formula  system  functional  remark  binding energy (positive if bound) relative to 2 separate atoms of interstitial F 7.3 Å into the 4H-SiC (Fermi level at the CBM of 4H-SiC) [eV]
O vacancy with added 2 F near the interface of SiO2 on the polar faces of 4H-SiC  in a-SiO2 0.7 Å from interface 2, the C-face 4H-SiC(000-1)/a-SiO2 interface  DFT-HSE06  one site in one model; its depth differs with its charge; not checked against measurements  7.21